compound	symmetry	theory	G-modulus [GPa]	modulus of elasticity [GPa]	Poisson's ratio σ	mass density [g cm⁻³]	bulk modulus [GPa]	universal anisotropy
PrCd2	P6/mmm	r2SCAN	24.3	62.9	0.29	7.76	44.4	1.5
AuInSe2	P-421m	r2SCAN+rVV10	10.7	28.9	0.34	7.27	29.8	6.7
CaGaF5	C2/c	r2SCAN	35.4	92.9	0.31	3.48	82.4	4.2
C8H12FeN2O4S	Pmc21	r2SCAN+rVV10	11.0	30.0	0.37	1.90	34.4	5.1
YSiS3	P21/c	r2SCAN	25.7	66.6	0.29	3.31	51.7	1.0
LaYRu2Zn	Imm2	r2SCAN	29.0	79.4	0.37	7.97	98.3	0.78
La5SnSe4	I4/m	r2SCAN+rVV10	36.2	92.2	0.27	6.32	68.1	2.2
cesium hexachlororhenate(IV) (Cs2ReCl6)	Fm-3m	r2SCAN+rVV10	8.9	22.5	0.26	4.20	15.9	0.37